VWNbC$_3$ (Imm2) / DFT-PBEsol / v$_L$ (polycrystal) 7.881 km s⁻¹ / polycrystalline transverse sound velocity 4.583 km s⁻¹ / Θ$_D$ (elastic) 701.8 K
Ta2FeCoPd4 (Cmmm) / DFT-PBEsol / v$_L$ (polycrystal) 5.271 km s⁻¹ / polycrystalline transverse sound velocity 2.787 km s⁻¹ / Θ$_D$ (elastic) 383.9 K